According to TM, Cd substituting for As in Cu3AsS4 (I-42m) (1 in 4) (remark: doubtful: it includes the strain energy of another functional's geometry) has a substitution energy of -0.06 eV.